First-principles data

[binary-encounter-Bethe (BEB) theory on G0W0 levels//ωB97X-D3(BJ)] gaseous BMe3(OH2), name: aquatrimethylboron (remark: not checked against measurements): electron energy at which the ionization cross section peaks = 73 eV